Computed values

carbon on the oxygen site with added hydrogen near the interface of a-SiO2 on a-InGaZnO4, within non-crystalline InGaZnO4, 6.4 Å from interface no. 2 by TASK (remark: one site in one model; shallow levels aren't counted; includes a wider rearrangement of the stack; its depth differs with its charge) => q(E_F = E_VBM), a-InGaZnO4 7 e, defect charge state with the Fermi level at the conduction band edge of amorphous InGaZnO4 3 e